Simulation summary

crystal	theory	remark	activation barrier from the adsorbed reactant [eV]
the reaction Mo(CH2CHCCH2)* → Mo* + CH2CHCCH2* on Mo(110)	optB88-vdW//rev-vdW-DF2	the same calculation in rev-vdW-DF2 missed its lab check; a bond is so stretched that an adsorbate may be little more than its pieces	0.22
surface reaction CHCHCHCHC_ads → CCHCHCHC_ads + H_ads on single-crystal Ru(10-15)	optB88-vdW//rev-vdW-DF2	the same calculation in rev-vdW-DF2 missed its lab check	0.07